Computed values

Task: estimate the DFT (PBEsol) result for PbSrZr2O6 in No. 123 (remark: doubtful).
Answer: effective mass of electrons 0.82 m₀

Experimentally, SiO2 (amorphous) has an electron mass of 0.5 m_e (film, tunnelling effective mass, thermally grown thin oxide, Fowler-Nordheim tunnelling).
Q: What does DFT (PBEsol) give for silicon dioxide in No. 15?
A: The effective mass of electrons is 0.53 m₀.

Q: What does DFT (PBEsol) give for BaB2ZrO6 in No. 148 (+2% biaxial strain in the (0001) plane)?
A: The effective mass of electrons is 1.02 m₀.

Task: estimate the PBE+D3(BJ) result for ordered Cd0.25Mg0.75S0.625Se0.375 in No. 156 (+3% biaxial strain in the (0001) plane).
Answer: effective mass of electrons 0.20 m₀

Task: estimate the PBE+D3(BJ) result for InSbCl3I3 in P3 (on the lattice of BiSbCl3I3) (remark: doubtful).
Answer: effective mass of electrons 0.83 m₀

Q: What does DFT (PBEsol) give for a sheet of GeBiSbTe4?
A: The effective mass of electrons is 0.09 m₀.

Q: What does DFT (LDA) give for AgGaCl4 in C2/m?
A: The effective mass of electrons is 0.43 m₀.

Q: What does DFT (PBEsol) give for NaBiTiSnO6 in No. 146 (-3% uniaxial strain along [11-20], other dimensions held)?
A: The effective mass of electrons is 0.70 m₀.